Formula	Space group	Case	Theory	Remark	Result
Si substituting for Al at the (211) twin boundary in θ-CuAl2	-	1.36 solute atoms per nm²	LAK + Landauer transport	the same calculation in r2SCAN missed its lab check on pure metals' clean boundaries; may include another fault beside the boundary; may not be converged	specific resistance added to the clean boundary's 0.029 fΩ m²; specific resistance 0.977 fΩ m²; mean electron reflection probability 47.7 %; Landauer conductance per area 0.4879 ×10¹⁵ S/m²
WSi$_{2}$ (tungsten disilicide)	No. 139	vacancy-mediated Ag diffusion, on W's site, paired with a vacancy of W, rich limits set by the pure elements or spontaneous vacancies, ignoring other compounds	PBEsol on r2SCAN geometries	the same calculation in r2SCAN missed its lab check; may not be converged with the cell's size; an upper bound; diffusion in real samples may be far faster	activation energy of diffusion with equilibrium vacancies (W-rich) 9.75 eV; activation energy of diffusion with equilibrium vacancies (Si-rich) 8.41 eV
the reaction SiH3I* → SiH3* + I* on Si-terminated C54-TiSi2(111)	-	-	harmonic transition-state theory on RPBE//rev-vdW-DF2	it probably has a faster way to split	log10 of the backward rate constant in s⁻¹ (300 °C, per site at unit coverages) 5.5; log10 of the reaction probability per collision from the gas (300 °C) -8.5
clean W(110)	-	surface W atom (bonded to 10 W, and to 2 C and Ru of the adsorbate; 0.1 Å above the adsorbate-free surface's top heavy atom) beside intact adsorbed (2,4-dimethylpentadienyl)(ethylcyclopentadienyl)ruthenium, coverage 0.88 per nm²	r2SCAN ΔSCF on r2SCAN+rVV10 geometries	its lab check passed, but had no case like this; partly dissociated, with a bond stretched by over 18%	core-level W 4f7/2 binding energy (from the Fermi level, calibrated to one measured line) 31.37 eV; core-level W 4f7/2 binding-energy shift (relative to the substrate's own line) -0.02 eV; initial-state part of the W 4f7/2 shift (relative to the substrate's own line) 0.06 eV; final-state (screening) part of the W 4f7/2 shift (relative to the substrate's own line) -0.08 eV
a free-standing (110) film of 4 cation layers cut from non-polar orthorhombic (Pbcn) ZrO2	-	indexed on a 5.0 × 5.6 × 5.2 Å cell, with 3 H2O taken up on each face per 39 Å² cell	one-shot HSE06 on r2SCAN+rVV10 orbitals and geometries	not checked against measurements; the Pbcn crystal isn't quite a minimum; it may have no barrier to the lower form; some molecules are loosely bound and turn easily; sensitive to the arrangement of H; only metastable	change in ionisation energy from the bare film (from the bulk band edge, mean of both faces) 0.72 eV
reaction MoCl5* + Si* → MoCl4* + SiCl* on Si-terminated hexagonal MoSi2(10-11)	-	-	optB88-vdW//rev-vdW-DF2	this method puts whole depositions too far uphill; the surface itself rearranges	reaction energy (each species adsorbed separately) -0.38 eV
In/1H-MoSe$_{2}$ free-standing monolayer with one Se2 double vacancy, both Se atoms of a column removed (one In atom)	-	-	rev-vdW-DF2 on r2SCAN+rVV10 geometries	the same calculation in r2SCAN+rVV10 missed its lab check	binding energy (at its deepest site, against the free atom, positive if bound) 2.28 eV; energy relative to an adatom on the pristine sheet (at its deepest site) -1.21 eV
diamond cubic silicon	-	$\mathrm{Zn_{i}}$ center, charge +1, spin 1/2, about Td symmetry, nucleus: Si with 4 Si at 2.36 to 2.42 Å and 1 Zn at 2.47 Å, 2.47 Å from the atom with the most spin, mean of 4 alike	hybrid DFT (HSE06)	probably depends on the cell's size; the isotropic part lacks core polarization	principal ²⁹Si hyperfine value (smallest in size) -50.3 MHz; principal ²⁹Si hyperfine value (middle in size) -53.4 MHz; principal ²⁹Si hyperfine value (largest in size) -53.4 MHz
gaseous GeMe3(vinyl)	-	name: trimethyl(vinyl)germane	PBE0-D3(BJ)//ωB97X-D3(BJ)	not checked against measurements	vertical ionization energy 9.27 eV; adiabatic ionization energy 8.76 eV
bixbyite indium(III) oxide	No. 206	$\mathrm{Fe_{In}}$ center, charge +1, spin 2, on the In site with 6 O at a mean 2.19 Å, about C2 symmetry, nucleus: In with 6 O at 2.12 to 2.29 Å, 3.33 Å from the atom with the most spin, mean of 2 alike	PBEsol on HSE06 geometries	the sign means little, as η is near 1	quadrupole coupling eQVzz/h of ¹¹⁵In 115 MHz
gaseous Zn(OEt)2	-	name: diethoxozinc	ωB97M-V without VV10//ωB97X-D3(BJ)	-	dipole moment 1.97 D
the reaction CH3NH* → CH3N* + H* on N-terminated ε-TaN(10-11)	-	-	harmonic transition-state theory on RPBE//rev-vdW-DF2	-	log10 of the forward rate constant in s⁻¹ (200 °C) 5.0; log10 of the forward rate constant in s⁻¹ (300 °C) 6.5; log10 of the forward rate constant in s⁻¹ (400 °C) 7.5; log10 of the backward rate constant in s⁻¹ (300 °C, per site at unit coverages) -0.1
amorphous In-Ga-Zn oxide (In:Ga:Zn = 3:2:1)	-	O atom (bonded to 3 In and 1 Ga; 3.84 Å from the defect) at interstitial H (charge -1; as H on metal; nearest metals Ga at 1.6 Å, In at 2.5 Å, In at 2.7 Å, Ga at 3.2 Å and Ga at 3.3 Å)	DFT (r2SCAN)	such values missed their lab check; a learned potential made the glass; usually not the lowest form at this charge; includes a lasting rearrangement of the glass	quadrupole coupling C_Q of ¹⁷O -2.34 MHz; field-gradient asymmetry η 0.59
shorted metal/Al$_{0.86}$Sc$_{0.14}$N/metal structure ((0001)-oriented wurtzite film, Ru(0001) electrodes)	-	8 cation planes thick, ordered alloy with zigzag chains of the rarer cation, hcp Ru strained to fit the film, abrupt single-domain model	LDA on r2SCAN+rVV10 geometries	the same calculation in HSE06 missed its lab check	electron barrier (interface that the polarization points away from) 1.56 eV; electron barrier (interface that the polarization points toward) 1.85 eV; hole barrier (interface that the polarization points away from) 1.78 eV; hole barrier (interface that the polarization points toward) 1.48 eV
SiC (silicon carbide)	No. 186	substitutional P on the Si site at the (5,3) triple Shockley stacking fault on the (0001) plane, 4H polytype, Zhdanov numbers counted towards the Si face, charge +1	r2SCAN (VASP)	-	Bader charge of P (on the site nearest the fault plane) 2.1 e; shortest P-C distance (on the site nearest the fault plane) 1.818 Å; displacement of P off its site (on the site nearest the fault plane) 0.00 Å; Bader charge of P (far from the fault) 2.1 e; shortest P-C distance (far from the fault) 1.817 Å; displacement of P off its site (far from the fault) 0.00 Å
hydroxylated ($\bar{1}$11) face of monoclinic-phase HfO$_{2}$ bearing 2.3 terminal and 2.3 bridging OH groups per square nanometer	-	C atom (bonded to 3 H and C; one of 3 alike) of intact adsorbed tBuCOOH, coverage 0.76 per nm²	r2SCAN+rVV10	at best metastable, as a reacted form is lower	bond length C-H 1.09 Å; bond length C-C 1.54 Å; height above the adsorbate-free surface's top heavy atom 2.1 Å
gas-phase reaction SiCl3CH3 → CH3 + SiCl3	-	-	ωB97M-V//PBE0-D3(BJ)	not checked against measurements	reaction enthalpy at 298 K 400.9 kJ/mol
BC* → B* + C* on the Ir(111) surface	-	-	optB88-vdW//rev-vdW-DF2	the same calculation in rev-vdW-DF2 missed its lab check	activation barrier from the adsorbed reactant 0.95 eV
Al$_{2}$O$_{3}$ (aluminum oxide)	-	oxygen recoil atom, corundum structure, bonded to 4 Al, 190-atom cell at 0 K, kicked along [0.96 -1 0.04 0.74], 29° from pointing at a bonded neighbour, on a line that passes 0.8 Å from the O atom 2.6 Å ahead	r2SCAN molecular dynamics	-	farthest excursion of the struck atom (after a recoil of 42.8 eV) 2.48 Å; farthest excursion of the struck atom (after a recoil of 46.9 eV) 2.97 Å; farthest excursion of the struck atom (after a recoil of 51.4 eV) 3.08 Å
amorphous In-Ga-O with In:Ga = 1:5	-	O atom (bonded to 1 In and 2 Ga; 2.68 Å from the defect) at an O vacancy holding one H (charge +1; as H on metal; the missing O was bonded to 3 Ga; nearest metals Ga at 1.8 Å, Ga at 2.2 Å, Ga at 2.3 Å, Ga at 2.8 Å and Ga at 3.4 Å)	LAK on r2SCAN geometries	such values missed their lab check; a learned potential made the glass	quadrupole coupling C_Q of ¹⁷O 5.07 MHz
the aqueous cleavage of the Si-H bond of Si(SiH3)(PH2)(OH)-H (a cluster model of silicon with phosphorus) by HF2⁻	-	3 further explicit waters, etchant at 1 mol/L, associative path	ωB97M-V/SMD//B3LYP-D4	this method missed its lab check	Gibbs energy barrier at 25 °C (largest rise from the reactants or any minimum reached first) 57.1 kJ/mol; log10 of the Eyring rate per bond in s⁻¹ (25 °C, 1 mol/L of etchant) 2.8; log10 of the second-order Eyring rate constant per bond in L mol⁻¹ s⁻¹ (25 °C, dilute limit) 2.8
CHC(C)O/Ru(10$\bar{1}$5)	-	-	RPBE//rev-vdW-DF2	the same calculation in rev-vdW-DF2 missed its lab check	formation energy (against CH4(g), H2O(g) and H2(g)) 4.60 eV
Pca2₁ ZrO$_{2}$ with 6.25% Ga on cation sites, compensated by vacancies on 1.56% of O sites	-	(111) film at +3% biaxial strain, one quasi-random Zr30Ga2O63 cell, single domain, axis 1 the long one and 3 along the polarization as counted from fluorite	r2SCAN+rVV10	not checked against measurements; the polar phase is strongly distorted	piezoelectric constant d33,f of a clamped film (along its normal) 2.08 pm/V
otherwise H-passivated Si(001)-2×1 surface	-	reaction BH2* + H* → BH* + H2(g) (elimination from an adsorbed fragment; the group's H leaves with the other site's H) at neighbouring atoms of two dimers in one row (Ge-BH2 and Ge-H), 2.36 nm² cell	HSE06-D3(BJ)//r2SCAN+rVV10	not checked against measurements; the surface rearranged as it relaxed	reaction energy (to the separated products, at the best site found) 0.99 eV